First-principles data

A (0001) slab of C1 Hf2 [R3̄m] was studied in r2SCAN+D4, where its surface energy equals 1.9 J/m².